Simulation summary

HSE06+rVV10 on r2SCAN+rVV10 geometries run on lone Li atom on a substrate-free pristine 1T-HfSe2 single layer (remark: the same calculation in r2SCAN+rVV10 missed its lab check) finished: binding energy (at its deepest site, against the free atom, positive if bound) = 2.63 eV
r2SCAN+rVV10 run on lone Na atom on a substrate-free pristine 1T-SnS2 single layer (remark: this method missed its lab check) finished: binding energy (at its deepest site, against the free atom, positive if bound) = 2.37 eV, energy relative to the free atom (at the transition state for passing through) = 1.65 eV, energy relative to bulk Na (at its deepest site) = -1.24 eV, energy relative to bulk Na (at the transition state for passing through) = 2.78 eV
rev-vdW-DF2 on r2SCAN+rVV10 geometries run on single Ru atom on freestanding 1T-HfS2 monolayer with one S vacancy in the top S layer (remark: the same calculation in r2SCAN+rVV10 missed its lab check; may not be converged) finished: binding energy (at its deepest site, against the free atom, positive if bound) = 5.85 eV, energy relative to the free atom (at the transition state for passing through) = -3.93 eV, energy relative to an adatom on the pristine sheet (at its deepest site) = -0.89 eV, energy relative to an adatom on the pristine sheet (at the transition state for passing through) = 1.03 eV
PBEsol on rescaled r2SCAN geometries run on Cu (Fm-3m), Cl_Cu-H_i pair, 108-site supercell, pair separation 3.11 Å, 3 common host neighbors, H coordinated by 6 Cu (remark: not checked against measurements) finished: binding energy (positive if they attract) = 0.037 eV
RPBE on r2SCAN+rVV10 geometries run on single Mo atom on free-standing monolayer 1H-WS2 with a single W vacancy (remark: the same calculation in r2SCAN+rVV10 missed its lab check) finished: binding energy (at its deepest site, against the free atom, positive if bound) = 12.24 eV, energy relative to an adatom on the pristine sheet (at its deepest site) = -11.93 eV
HSE06+rVV10 on r2SCAN+rVV10 geometries run on one Na atom on free-standing monolayer h-BN with a single B vacancy whose 3 rim atoms are replaced by O (remark: the same calculation in r2SCAN+rVV10 missed its lab check) finished: binding energy (at its deepest site, against the free atom, positive if bound) = 0.41 eV, energy relative to the free atom (at the transition state for passing through) = 3.03 eV, energy relative to an adatom on the pristine sheet (at its deepest site) = -0.27 eV, energy relative to an adatom on the pristine sheet (at the transition state for passing through) = 3.17 eV
RPBE on r2SCAN+rVV10 geometries run on free-standing monolayer 1H-MoS2 with one Re_Mo substitutional defect and one adsorbed In atom (remark: the same calculation in r2SCAN+rVV10 missed its lab check) finished: binding energy (at its deepest site, against the free atom, positive if bound) = 1.06 eV, energy relative to the free atom (at the transition state for passing through) = 5.20 eV, energy relative to an adatom on the pristine sheet (at its deepest site) = -0.39 eV, energy relative to an adatom on the pristine sheet (at the transition state for passing through) = 5.87 eV
RPBE on r2SCAN+rVV10 geometries run on single W atom on freestanding pristine hexagonal bilayer SiO2 (remark: the same calculation in r2SCAN+rVV10 missed its lab check; a lower site may be missing) finished: binding energy (at its deepest site, against the free atom, positive if bound) = 0.67 eV
PBEsol on rescaled r2SCAN geometries run on Al (Fm-3m), Ru_Al-H_i pair, supercell with 108 lattice sites (remark: not checked against measurements; takes r2SCAN's k-mesh correction, which is too large for this functional) finished: binding energy (of the most stable configuration found, positive if they attract) = 0.059 eV
HSE06+rVV10 on r2SCAN+rVV10 geometries run on one Ir atom on a free-standing trigonal-prismatic (1H) MoSe2 monolayer lacking one Se atom in the upper face and the Se atom directly beneath it (remark: the same calculation in r2SCAN+rVV10 missed its lab check) finished: binding energy (at its deepest site, against the free atom, positive if bound) = 5.39 eV, energy relative to the free atom (at the transition state for passing through) = -5.00 eV, energy relative to an adatom on the pristine sheet (at its deepest site) = -2.59 eV, energy relative to an adatom on the pristine sheet (at the transition state for passing through) = -2.19 eV
r2SCAN+rVV10 run on one Cu atom on free-standing graphene with a hexavacancy (one ring removed) (remark: this method missed its lab check) finished: binding energy (at its deepest site, against the free atom, positive if bound) = 5.12 eV, energy relative to bulk Cu (at its deepest site) = -0.99 eV, energy relative to an adatom on the pristine sheet (at its deepest site) = -4.50 eV
PBEsol on rescaled r2SCAN geometries run on NiSi (Pnma), pair of Pt atoms, each substituting for Ni,, MnP prototype, 96 atoms in the defect-free supercell (remark: not checked against measurements) finished: binding energy (of the most stable configuration found, positive if they attract) = 0.002 eV
r2SCAN+rVV10 run on single Cd atom on free-standing monolayer 1H-WSe2 with a single W vacancy (remark: this method missed its lab check) finished: binding energy (at its deepest site, against the free atom, positive if bound) = 2.39 eV, energy relative to bulk Cd (at its deepest site) = -1.06 eV, energy relative to an adatom on the pristine sheet (at its deepest site) = -2.17 eV
HSE06+rVV10 on r2SCAN+rVV10 geometries run on one Sn atom on a free-standing trigonal-prismatic (1H) WS2 monolayer lacking one S atom in the upper face and the S atom directly beneath it (remark: the same calculation in r2SCAN+rVV10 missed its lab check) finished: binding energy (at its deepest site, against the free atom, positive if bound) = 3.08 eV, energy relative to the free atom (at the transition state for passing through) = 1.02 eV, energy relative to an adatom on the pristine sheet (at its deepest site) = -2.10 eV, energy relative to an adatom on the pristine sheet (at the transition state for passing through) = 2.00 eV
r2SCAN+rVV10 run on one Na atom on free-standing pristine monolayer MoS2 in the 1H phase, under 2% biaxial tension (remark: this method missed its lab check) finished: binding energy (at its deepest site, against the free atom, positive if bound) = 1.83 eV, energy relative to the free atom (at the transition state for passing through) = 5.04 eV, energy relative to bulk Na (at its deepest site) = -0.69 eV, energy relative to bulk Na (at the transition state for passing through) = 6.17 eV
HSE06+rVV10 on r2SCAN+rVV10 geometries run on one Mn atom on free-standing graphene with a divacancy (remark: the same calculation in r2SCAN+rVV10 missed its lab check) finished: binding energy (at its deepest site, against the free atom, positive if bound) = 4.60 eV, energy relative to the free atom (at the transition state for passing through) = -4.37 eV, energy relative to an adatom on the pristine sheet (at its deepest site) = -4.57 eV, energy relative to an adatom on the pristine sheet (at the transition state for passing through) = -4.33 eV
rev-vdW-DF2 on r2SCAN+rVV10 geometries run on one K atom on free-standing monolayer 1H-MoS2 with a 21.8° tilt boundary of pentagons and heptagons, with Mo-Mo bonds (remark: the same calculation in r2SCAN+rVV10 missed its lab check) finished: binding energy (at its deepest site, against the free atom, positive if bound) = 3.00 eV, energy relative to the free atom (at the transition state for passing through) = 4.59 eV, energy relative to an adatom on the pristine sheet (at its deepest site) = -1.39 eV, energy relative to an adatom on the pristine sheet (at the transition state for passing through) = 6.21 eV
rev-vdW-DF2 on r2SCAN+rVV10 geometries run on one Ru atom on free-standing monolayer 1H-MoS2 with O in place of one S of the upper face (remark: the same calculation in r2SCAN+rVV10 missed its lab check) finished: binding energy (at its deepest site, against the free atom, positive if bound) = 3.21 eV, energy relative to the free atom (at the transition state for passing through) = -0.26 eV, energy relative to an adatom on the pristine sheet (at its deepest site) = -0.01 eV, energy relative to an adatom on the pristine sheet (at the transition state for passing through) = 2.93 eV
HSE06+rVV10 on r2SCAN+rVV10 geometries run on one cobalt atom on free-standing monolayer 1H-WS2 with oxygen in place of one sulfur of the upper face (remark: the same calculation in r2SCAN+rVV10 missed its lab check) finished: binding energy (at its deepest site, against the free atom, positive if bound) = 1.11 eV, energy relative to the free atom (at the transition state for passing through) = 2.88 eV, energy relative to an adatom on the pristine sheet (at its deepest site) = 0.02 eV, energy relative to an adatom on the pristine sheet (at the transition state for passing through) = 4.02 eV
r²SCAN run on Mo (Im-3m), Ti_Mo-H_i pair, 108-site supercell, pair separation 2.81 Å, 2 common host neighbors, H coordinated by 4 Mo (remark: not checked against measurements) finished: binding energy (positive if they attract) = 0.098 eV
rev-vdW-DF2 on r2SCAN+rVV10 geometries run on one Pd atom on free-standing monolayer 1H-MoS2 with one Mo vacancy (remark: the same calculation in r2SCAN+rVV10 missed its lab check) finished: binding energy (at its deepest site, against the free atom, positive if bound) = 6.16 eV, energy relative to the free atom (at the transition state for passing through) = -5.75 eV, energy relative to an adatom on the pristine sheet (at its deepest site) = -3.82 eV, energy relative to an adatom on the pristine sheet (at the transition state for passing through) = -3.40 eV
RPBE on r2SCAN+rVV10 geometries run on single-atom Zr on a free-standing graphene monolayer with a C divacancy (remark: the same calculation in r2SCAN+rVV10 missed its lab check) finished: binding energy (at its deepest site, against the free atom, positive if bound) = 6.88 eV, energy relative to the free atom (at the transition state for passing through) = -4.68 eV, energy relative to an adatom on the pristine sheet (at its deepest site) = -5.49 eV, energy relative to an adatom on the pristine sheet (at the transition state for passing through) = -3.30 eV
rev-vdW-DF2 on r2SCAN+rVV10 geometries run on single Y atom on suspended h-BN monolayer with a tetravacancy centred on one N whose 6 edge atoms are each terminated by one H (remark: the same calculation in r2SCAN+rVV10 missed its lab check) finished: binding energy (at its deepest site, against the free atom, positive if bound) = 0.66 eV, energy relative to the free atom (at the transition state for passing through) = 0.10 eV, energy relative to an adatom on the pristine sheet (at its deepest site) = -0.09 eV, energy relative to an adatom on the pristine sheet (at the transition state for passing through) = 0.67 eV
r2SCAN+rVV10 run on single Mn atom on free-standing monolayer 1H-WS2 with a single W vacancy (remark: this method missed its lab check) finished: binding energy (at its deepest site, against the free atom, positive if bound) = 8.21 eV, energy relative to bulk Mn (at its deepest site) = -4.76 eV, energy relative to an adatom on the pristine sheet (at its deepest site) = -7.58 eV